Computed values

Formula  Symmetry  Case  Method  D(E) averaged from about 0.4 eV below to about 0.4 eV above EF [states/eV per atom]
NbMoSn2S8  Pmm2  neutral Mo-on-Sn antisite (site 1 of 2), 24-atom cell  HISS  0.232
Ti3NbAl2N2  P3m1  Sn substituting for Ti (site 1 of 3), 1 in 12  PBEsol  0.433